Compound; System; Functional; Remark; Result
Pca2₁ HfO2 with Y on 6.25% and Mo on 3.12% of the cation sites; fully relaxed Hf29Y2MoO64 supercell, one special quasi-random structure; r2SCAN+rVV10; not checked against measurements; "cell length a 5.245 Å; b-axis lattice constant 5.034 Å; c-axis lattice constant 5.059 Å"
GaN, layered hexagonal, buckling suppressed by constraint, cation-site dopants Zn (16.7%) and Si (16.7%); 0% biaxial strain relative to the wurtzite phase's (0001) plane, one Ga32Zn8Si8N48 SQS cell; GGA-PBEsol; not checked against measurements; "cell length a 3.153 Å; c-axis lattice constant 5.066 Å"
B+Lu co-substituted AlN in the zinc blende structure (cation site fractions: B 4.17%, Lu 4.17%); fully relaxed Al44B2Lu2N48 supercell, one special quasi-random structure; LDA; not checked against measurements; cell length a 4.341 Å
wurtzite ZnO doped with 8.33% Co on the cation sites; fully relaxed Zn44Co4O48 supercell, one special quasi-random structure; LDA; not checked against measurements; "cell length a 3.184 Å; c-axis lattice constant 5.151 Å"
rock salt Al0.75Sc0.25N with As on 2.08% of the anion sites; fully relaxed Al36Sc12N47As supercell, one special quasi-random structure; LDA; not checked against measurements; cell length a 4.167 Å
Lu-doped layered hexagonal GaN (33.3% of cation sites, layers held flat); +1% biaxial strain relative to the wurtzite phase's (0001) plane, one Ga32Lu16N48 SQS cell; GGA-PBEsol; not checked against measurements; "cell length a 3.393 Å; c-axis lattice constant 4.905 Å"
Al,Gd-codoped polar orthorhombic (Pca2_1) Hf0.5Zr0.5O2 with Al on 3.12% and Gd on 3.12% of the cation sites and compensating vacancies on 1.56% of the O sites; fully relaxed Hf15Zr15AlGdO63 supercell, one special quasi-random structure; HSE; not checked against measurements; "cell length a 5.269 Å; b-axis lattice constant 5.057 Å; c-axis lattice constant 5.091 Å"
AlN, layered hexagonal, buckling suppressed by constraint, cation-site dopants Zn (16.7%) and Ge (16.7%); fully relaxed Al32Zn8Ge8N48 supercell, one special quasi-random structure; r²SCAN; not checked against measurements; "cell length a 3.306 Å; c-axis lattice constant 4.316 Å"
BaTiO3 perovskite (1 Ga replacing Ti, 1 H interstitial, 8-f.u. cell); most favorable arrangement found, cell and ions relaxed, space group P1, referred to pseudo-cubic axes a ≤ b ≤ c; GGA-PBEsol; not checked against measurements; "a-axis length 3.953 Å; b-axis length 4.011 Å; c lattice parameter 4.031 Å; volume per formula unit 63.92 Å³; average inter-octahedral bond angle at the shared anions 173.5 deg; maximum lattice angle deviation from 90° 0.5 deg"
layered hexagonal (held flat) Al0.67Sc0.33N with As on 8.33% of the anion sites; stress-free, one quasi-random Al32Sc16N44As4 cell; r²SCAN; not checked against measurements; "cell length a 3.512 Å; c-axis lattice constant 4.401 Å"
GaN, layered hexagonal, buckling suppressed by constraint, cation-site dopants Be (16.7%) and Ti (16.7%); fully relaxed Ga32Be8Ti8N48 supercell, one special quasi-random structure; GGA-PBEsol; not checked against measurements; "cell length a 3.257 Å; c-axis lattice constant 4.639 Å"
Pca2₁ Hf0.5Zr0.5O2 with Ca on 6.25% and Ta on 12.5% of the cation sites; fully relaxed Hf13Zr13Ta4Ca2O64 supercell, one special quasi-random structure; GGA-PBEsol; not checked against measurements; "cell length a 5.246 Å; b-axis lattice constant 5.029 Å; c-axis lattice constant 5.063 Å"